First-principles data

clean Cu(111) vs. methylated amorphous SiO$_2$ as a proxy for SiOCH, with Si-CH$_3$ and OH densities of 2.8 and 1.4 nm⁻², initial uptake of RuO4 after the inhibitor 1,2,4-triazole (100 Pa; a full layer wherever it stays), precursor partial pressure 10 Pa by transition-state theory on r²SCAN+rVV10 (no better than guessing on published processes) (remark: this method missed its lab check on sticking probabilities; first steps on ideal surfaces, not a film's selectivity; one patch of a glass that a learned potential made; the slab may have a lower form; this approach missed its lab check on selectivity; uptake on Cu(111) is rough; uptake on SiOCH may be too low) → log10 of the Cu(111)/SiOCH uptake rate ratio at 150 °C 11.2, log10 of the Cu(111)/SiOCH uptake rate ratio at 250 °C 9.2, log10 of the Cu(111)/SiOCH uptake rate ratio at 350 °C 7.8